compound, symmetry, system, theory, result
SrCa2Pd6PtB2, R-3m, -, r²SCAN, bare Drude plasma energy 2.84 eV; smallest principal value of unscreened ħω_p 2.39 eV; position of the lowest plasmon resonance 10.00 eV; plasmonic quality factor −ε_1/ε_2 at 633 nm 0.23; solar absorptance α_s (opaque) 41 %; luminous transmittance T_lum for a 10 nm thin film 27 %
potassium lead hexanitronickelate(II) (K2PbNi(NO2)6), Fm-3, -, HSE06, theoretical E_g (direct) 3.24 eV; theoretical E_g (with SOC) 3.22 eV
Mg4CuAu3, R-3m, -, r²SCAN, bandwidth of hyperbolic dispersion 0.00 eV; mean imaginary dielectric constant ε₂ due to interband transitions at wavelengths of 800 to 2500 nm 28
YFeGe, I4/mmm, -, r²SCAN, ΔH_f -0.5 eV/atom
Sc6SnSe5, C2/m, Sn-119 Moessbauer spectrometry, r²SCAN, Sn isomer shift relative to CaSnO3 or SnO2 1.90 mm/s; quadrupole splitting (QS) at the Sn site 0.03 mm/s
brannerite-type MgV2O6, C2/m, -, r²SCAN, valence-band hole effective mass at an angle of 10° to a 1.3 mₑ; effective mass of holes at 10° to the ab-plane normal 2.8 mₑ; effective mass of holes in the b direction 3.1 mₑ
Mg2MnReN4, I-42m, -, r²SCAN, theoretical insulating-spin bandgap 1.15 eV
LaNiCuIn5, Imm2, -, r²SCAN, ΔH_f -0.3 eV/atom
CsNa(BF4)2, R-3, -, r²SCAN, mean Bader atomic volume of cesium 35.4 Å³; mean Bader atomic volume of sodium 8.3 Å³; mean Bader atomic volume of boron 1.0 Å³; mean Bader atomic volume of fluorine 16.6 Å³
Pd8SiBi2, C2/m, -, r²SCAN, DOS at E_F 0.37 per eV per atom
ordered Cs1.5Rb0.5Te, P-4m2, -, r²SCAN+rVV10, V/N 56 Å^3/atom
K3Ce3MnS8, R-3m, -, r²SCAN+rVV10, "3p orbital population per K atom (occupied states) 6.0; potassium 3p band centre (filled states only, Fermi level at zero) -13.80 eV; 5d orbital population per Ce atom (occupied states) 2.0; 4f orbital population per Ce atom (occupied states) 1.0; cerium 4f band centre (filled states only, Fermi level at zero) -1.18 eV; 3d orbital population per Mn atom (occupied states) 5.3"
Sc2InS, R-3m, -, r²SCAN, intensity reflection coefficient at 450 nm 44 %; intensity reflection coefficient at 550 nm 56 %; intensity reflection coefficient at 633 nm 59 %; intensity reflection coefficient at 650 nm 58 %
RbTmTe4, P4/nbm, -, r²SCAN+rVV10 shifted to the HSE06 gap, RI (long-wavelength limit) 3.05; high-frequency relative permittivity 9.33; real part of the complex refractive index at 589 nm 4.27; zero-frequency electronic birefringence Δn(0) 0.948; Δn(589 nm) 2.333; direct optical absorption onset E_onset at 1 μm⁻¹ 1.89 eV
Sc3Ru3Ge2P, P-62m, -, r²SCAN, "ω_p 4.00 eV; rms band velocity at the Fermi level 4.98 ×10⁵ m/s; product of electrical resistivity ρ and carrier mean free path λ 15.5 ×10⁻¹⁶ Ω m²; ħω_p,min 0.98 eV; largest principal plasma frequency 6.80 eV; ρλ product along the best axis 5.37 ×10⁻¹⁶ Ω m²"
CH5SeSBr3, P1, -, r²SCAN+rVV10, CBM effective mass 0.21 mₑ
Sr2Mn2OSe2F2, I4/mmm, -, r²SCAN, AFM–PM transition temperature T_N 131 K; magnetic transition temperature from mean-field theory (MFT) 475 K; Weiss temperature -862 K; magnon bandwidth W 48 meV; maximum magnon velocity v_max 13 km/s
PdAu6Zn, I4/mmm, -, r²SCAN, CIE L* 80; redness (a*) 1; CIE 1976 b* coordinate 7; chroma (C*_ab) 7
La2MnAlO6, P4/mmm, -, r²SCAN+U, V/N 11 Å^3/atom
MnFeAlSi, Pmmm, -, r²SCAN, "3d orbital population per Mn atom (occupied states) 5.9; manganese 3d band centre (filled states only, Fermi level at zero) -2.79 eV; 3d orbital population per Fe atom (occupied states) 6.9; iron 3d band centre (filled states only, Fermi level at zero) -2.85 eV; 3p orbital population per Al atom (occupied states) 2.4; aluminum 3p band centre (filled states only, Fermi level at zero) -5.12 eV"
NiSO4·H2O, C2/c, -, HSE06, theoretical band-gap energy 5.7 eV
Rb2NbSCl5, I4mm, -, r²SCAN+rVV10 shifted to the HSE06 gap, refractive index for 589 nm light polarised normal to the c axis 1.99; RI at 589 nm (along c) 2.24
HfMn6Si6, P6/mmm, -, r²SCAN, "5d orbital population per Hf atom (occupied states) 3.3; hafnium 5d band centre (filled states only, Fermi level at zero) -3.23 eV; 3d orbital population per Mn atom (occupied states) 6.0; manganese 3d band centre (filled states only, Fermi level at zero) -2.30 eV; 3p orbital population per Si atom (occupied states) 2.9; silicon 3p band centre (filled states only, Fermi level at zero) -4.10 eV"
MoCoB, Pnma, -, r²SCAN, intensity reflection coefficient at 450 nm 55 %; intensity reflection coefficient at 550 nm 59 %; intensity reflection coefficient at 633 nm 62 %; intensity reflection coefficient at 650 nm 63 %
Zr2Ni2Cu2GaAl, P-4m2, -, r²SCAN, "4s orbital population per Ga atom (occupied states) 1.2; gallium 4s band centre (filled states only, Fermi level at zero) -7.23 eV; 4p orbital population per Ga atom (occupied states) 2.7; gallium 4p band centre (filled states only, Fermi level at zero) -3.15 eV; 3p orbital population per Al atom (occupied states) 2.7; aluminum 3p band centre (filled states only, Fermi level at zero) -3.11 eV"
NaPmSe2, R-3m, -, r²SCAN+rVV10, V/N 26 Å^3/atom
LaMgGe, P4/nmm, -, r²SCAN, total magnetic moment per atom 0.3 Bohr magnetons per atom
Ti4SnBiN2, P-6m2, Sn-119 Moessbauer spectrometry, r²SCAN, Sn isomer shift relative to CaSnO3 or SnO2 2.06 mm/s; quadrupole splitting (QS) at the Sn site 2.42 mm/s; V_zz(Sn) -29.2 ×10²¹ V/m²; η_Q(Sn) 0.00
Y11In9Ga4, Cmmm, -, r²SCAN, "4d orbital population per Y atom (occupied states) 2.1; yttrium 4d band centre (filled states only, Fermi level at zero) -1.83 eV; 5s orbital population per In atom (occupied states) 1.1; indium 5s band centre (filled states only, Fermi level at zero) -5.76 eV; 5p orbital population per In atom (occupied states) 2.2; indium 5p band centre (filled states only, Fermi level at zero) -2.23 eV"
Sc3Ni2Ag3, P-62m, -, r²SCAN, ΔH_f -0.3 eV/atom
UPuN2, R-3m, -, r²SCAN, 400–700 nm absorption cross section per volume of a sphere in water in the small-particle limit 19 μm²/μm³; 700–1350 nm absorption cross section per volume of a sphere in water in the small-particle limit 5.6 μm²/μm³
KAuSe, Cmcm, -, r²SCAN+rVV10, C44 16.5 GPa; C55 5.5 GPa; C66 3.2 GPa